Computed values

## LiCu2AgO4 [Pmm2]
OFR2 results
remark: doubtful: the cell and its end members may not have kept one structure
energy of mixing from Cu3AgO4 and Li3AgO4 in the Pmmm structure: -93.68 meV/atom